SrRuGe3 (I4mm) by DFT-r2SCAN => magnitude of e²qQ/h at the Ru site 36.8 MHz, position of the highest-frequency peak in the ruthenium NQR spectrum 11.0 MHz
Ti2Ni2In (P4/mbm) by DFT-r2SCAN => magnitude of e²qQ/h at the Ni site 12.9 MHz, position of the highest-frequency peak in the nickel NQR spectrum 7.26 MHz, V_zz(In) 11.6 ×10²¹ V/m², asymmetry parameter η of the In EFG tensor 0.00, magnitude of e²qQ/h at the In site 217 MHz, position of the highest-frequency peak in the indium NQR spectrum 36.2 MHz
TiMo2Si6 (C222) by DFT-r2SCAN => magnitude of e²qQ/h at the Mo site 1.53 MHz, position of the highest-frequency peak in the molybdenum NQR spectrum 0.448 MHz
CuScSe2 (C2/m) by DFT-r2SCAN => magnitude of e²qQ/h at the Sc site 1.68 MHz, position of the highest-frequency peak in the scandium NQR spectrum 0.357 MHz
BaCrF5 (C2/c) by r2SCAN+U => magnitude of e²qQ/h at the Cr site 25.7 MHz, position of the highest-frequency peak in the chromium NQR spectrum 14.1 MHz
C2H18F6N8O2Si (P-1) by r2SCAN+rVV10 => magnitude of e²qQ/h at the O site 8.62 MHz, position of the highest-frequency peak in the oxygen NQR spectrum 2.35 MHz
CsRb2K3Cl6 (C2/m) by r2SCAN+rVV10 => magnitude of e²qQ/h at the Rb site 5.70 MHz, position of the highest-frequency peak in the rubidium NQR spectrum 2.89 MHz
Sc3Hf2NbN6 (C2/m) by DFT-r2SCAN => magnitude of e²qQ/h at the Nb site 6.45 MHz, position of the highest-frequency peak in the niobium NQR spectrum 1.04 MHz
KSr2BiF8 (I4/mmm) by DFT-r2SCAN => magnitude of e²qQ/h at the Sr site 5.87 MHz, position of the highest-frequency peak in the strontium NQR spectrum 0.979 MHz, V_zz(Bi) -3.28 ×10²¹ V/m², asymmetry parameter η of the Bi EFG tensor 0.00, magnitude of e²qQ/h at the Bi site 33.5 MHz, position of the highest-frequency peak in the bismuth NQR spectrum 5.58 MHz
Sc2Pt5Zn (Pbam) by DFT-r2SCAN => magnitude of e²qQ/h at the Zn site 7.60 MHz, position of the highest-frequency peak in the zinc NQR spectrum 2.28 MHz
Mo2CrGe (P42/mmc) by DFT-r2SCAN => magnitude of e²qQ/h at the Cr site 5.26 MHz, position of the highest-frequency peak in the chromium NQR spectrum 2.63 MHz, V_zz(Ge) 4.90 ×10²¹ V/m², asymmetry parameter η of the Ge EFG tensor 0.45, magnitude of e²qQ/h at the Ge site 23.2 MHz, position of the highest-frequency peak in the germanium NQR spectrum 3.80 MHz
TbMn2Ge2 (I4/mmm) by DFT-r2SCAN => magnitude of e²qQ/h at the Ge site 44.2 MHz, position of the highest-frequency peak in the germanium NQR spectrum 7.36 MHz
LaMnSi2 (Pnma) by DFT-r2SCAN => magnitude of e²qQ/h at the Mn site 21.3 MHz, position of the highest-frequency peak in the manganese NQR spectrum 6.11 MHz
CsLiSeO4 (P31c) by DFT-r2SCAN => magnitude of e²qQ/h at the Li site 0.042 MHz, position of the highest-frequency peak in the lithium NQR spectrum 0.021 MHz, V_zz(Se) 0.36 ×10²¹ V/m², asymmetry parameter η of the Se EFG tensor 0.00
C15H17ClN2O (P-1) by r2SCAN+rVV10 => magnitude of e²qQ/h at the Cl site 3.30 MHz, position of the highest-frequency peak in the chlorine NQR spectrum 1.77 MHz
ScMg2In5 (I4/mmm) by DFT-r2SCAN => magnitude of e²qQ/h at the Mg site 3.80 MHz, position of the highest-frequency peak in the magnesium NQR spectrum 1.09 MHz
BaPd4Au8 (I4/mmm) by DFT-r2SCAN => magnitude of e²qQ/h at the Pd site 87.1 MHz, position of the highest-frequency peak in the palladium NQR spectrum 24.2 MHz
Hf3Zr3FeGa2 (P-62m) by DFT-r2SCAN => magnitude of e²qQ/h at the Zr site 32.2 MHz, position of the highest-frequency peak in the zirconium NQR spectrum 9.43 MHz, V_zz(Fe) 7.07 ×10²¹ V/m², asymmetry parameter η of the Fe EFG tensor 0.04, V_zz(Ga) 9.24 ×10²¹ V/m², asymmetry parameter η of the Ga EFG tensor 0.01
Ti6MoGa (P-6m2) by DFT-r2SCAN => magnitude of e²qQ/h at the Ga site 7.28 MHz, position of the highest-frequency peak in the gallium NQR spectrum 3.64 MHz
CaMgGa4 (Immm) by DFT-r2SCAN => magnitude of e²qQ/h at the Mg site 5.06 MHz, position of the highest-frequency peak in the magnesium NQR spectrum 1.36 MHz, V_zz(Ga) 3.18 ×10²¹ V/m², asymmetry parameter η of the Ga EFG tensor 0.15, magnitude of e²qQ/h at the Ga site 13.2 MHz, position of the highest-frequency peak in the gallium NQR spectrum 6.60 MHz
Th2Cu4GaSi3 (P-4m2) by DFT-r2SCAN => magnitude of e²qQ/h at the Ga site 41.3 MHz, position of the highest-frequency peak in the gallium NQR spectrum 20.6 MHz
LaMg4Ag2 (P42/mnm) by DFT-r2SCAN => magnitude of e²qQ/h at the Mg site 3.79 MHz, position of the highest-frequency peak in the magnesium NQR spectrum 1.14 MHz, V_zz(Ag) 5.74 ×10²¹ V/m², asymmetry parameter η of the Ag EFG tensor 0.63
Sc2Ni3Ru (R-3m) by DFT-r2SCAN => magnitude of e²qQ/h at the Ni site 9.28 MHz, position of the highest-frequency peak in the nickel NQR spectrum 4.86 MHz, V_zz(Ru) -7.51 ×10²¹ V/m², asymmetry parameter η of the Ru EFG tensor 0.00, magnitude of e²qQ/h at the Ru site 83.6 MHz, position of the highest-frequency peak in the ruthenium NQR spectrum 25.1 MHz
Zr2TaPd9 (P4/mmm) by DFT-r2SCAN => magnitude of e²qQ/h at the Ta site 435 MHz, position of the highest-frequency peak in the tantalum NQR spectrum 93.2 MHz
Sc2Co2Sn2C (C2/m) by DFT-r2SCAN => magnitude of e²qQ/h at the Co site 18.9 MHz, position of the highest-frequency peak in the cobalt NQR spectrum 3.62 MHz, V_zz(Sn) -14.2 ×10²¹ V/m², asymmetry parameter η of the Sn EFG tensor 0.12, V_zz(C) -2.13 ×10²¹ V/m², asymmetry parameter η of the C EFG tensor 0.74
U(BH4)3 (Fm-3c) by DFT-r2SCAN => magnitude of e²qQ/h at the H site 0.116 MHz, position of the highest-frequency peak in the hydrogen NQR spectrum 0.094 MHz
Au5GaBi (P4/mmm) by DFT-r2SCAN => magnitude of e²qQ/h at the Bi site 235 MHz, position of the highest-frequency peak in the bismuth NQR spectrum 39.2 MHz
SrPdGaSn (R3m) by DFT-r2SCAN => magnitude of e²qQ/h at the Pd site 66.1 MHz, position of the highest-frequency peak in the palladium NQR spectrum 19.8 MHz, V_zz(Ga) 8.26 ×10²¹ V/m², asymmetry parameter η of the Ga EFG tensor 0.00, magnitude of e²qQ/h at the Ga site 34.1 MHz, position of the highest-frequency peak in the gallium NQR spectrum 17.1 MHz
LiLa3SiS7 (P63) by DFT-r2SCAN => magnitude of e²qQ/h at the La site 43.7 MHz, position of the highest-frequency peak in the lanthanum NQR spectrum 8.42 MHz, V_zz(Si) -0.96 ×10²¹ V/m², asymmetry parameter η of the Si EFG tensor 0.00
Pd5CuAs (P4/mmm) by DFT-r2SCAN => magnitude of e²qQ/h at the As site 5.20 MHz, position of the highest-frequency peak in the arsenic NQR spectrum 2.60 MHz
SrPd4Al8 (I4/mmm) by DFT-r2SCAN => magnitude of e²qQ/h at the Pd site 85.1 MHz, position of the highest-frequency peak in the palladium NQR spectrum 25.3 MHz
GaHf3N2 (P63/mmc) by DFT-r2SCAN => magnitude of e²qQ/h at the N site 0.129 MHz, position of the highest-frequency peak in the nitrogen NQR spectrum 0.097 MHz